{"formula": "Mg2CdSSe2", "sg": "Imm2", "xc": "PBEsol", "orientationally averaged effective hole mass (harmonic average) [m₀]": 0.495}
{"formula": "NbRb2Br2I4", "sg": "C2/m", "case": "ε = +1.5% along [100], all other strain components zero", "xc": "vdW-DF3-opt1", "density of states within about 0.2 eV of the Fermi energy [states/eV per atom]": 1.119}
{"formula": "Ge6Si5C3", "sg": "Cm", "case": "P = 6 GPa", "xc": "r2SCAN", "first-shell Si bond distance (max.) [Å]": 2.314, "dilatation ΔV/V [%]": -4.716}
{"formula": "Zn3SnS2Se2", "sg": "Cmm2", "xc": "r2SCAN", "cell volume per atom [A^3/atom]": 23.1}
{"formula": "NiCaF6", "sg": "R-3", "xc": "PBEsol", "remark": "doubtful", "orientationally averaged effective hole mass (harmonic average) [m₀]": 4.259}
{"formula": "Pt2CoMo", "sg": "Pmm2", "case": "FM configuration", "xc": "WC", "density of states within about 0.4 eV of the Fermi energy [states/eV per atom]": 0.989, "electron spin polarization in an energy window around E_F [%]": -21.66, "maximum local spin moment [μ_B]": 1.683}
{"formula": "MgZnPt6", "sg": "Fm-3m", "xc": "PBEsol", "cell volume per atom [A^3/atom]": 14.7}
{"formula": "C8H5ClAs4", "sg": "P-1", "xc": "rVV10", "calculated minimum direct band gap [eV]": 1.425}
{"formula": "NaAg2AlCl6", "sg": "R3", "xc": "PBEsol", "electron effective mass m* [m₀]": 0.33}
{"formula": "ordered Sn0.4Ge0.6S0.2Se0.8", "sg": "R3m", "xc": "PBEsol", "formation energy from the elements [eV/atom]": -0.32}
{"formula": "GaAuPdPt", "sg": "P4mm", "xc": "HSE06", "cell volume per atom [A^3/atom]": 15.4}
{"formula": "Ga5NiFe4", "sg": "P4/mmm", "xc": "rev-vdW-DF2", "density of states within about 0.2 eV of the Fermi energy [states/eV per atom]": 0.972, "electron spin polarization in an energy window around E_F [%]": -57.74, "maximum local spin moment [μ_B]": 0.771}
{"formula": "ordered Mg0.4Cd0.4Zn0.2Se", "sg": "Cm", "xc": "PBEsol", "mass per unit volume [g/cm3]": 4.655, "mean NN distance [Å]": 2.533, "cell length a [Å]": 13.90, "b-axis length [Å]": 4.194, "c-axis lattice parameter [Å]": 10.30, "lattice parameter β (conventional cell) [deg]": 119.3}
{"formula": "Al2Ti2O7", "sg": "C2/m", "xc": "HSE06", "calculated minimum direct band gap [eV]": 4.936}
{"formula": "HfNb3Co8Cu4", "sg": "Pm-3m", "xc": "SevenNet-l3i5 (machine-learned potential)", "remark": "without LO-TO splitting", "top zone-centre optical mode [cm^-1]": 235}
{"formula": "Ge3Bi6SbAs2", "sg": "C2/m", "xc": "PET-MAD-S 1.6 (machine-learned potential)", "cell volume per atom [A^3/atom]": 27.8}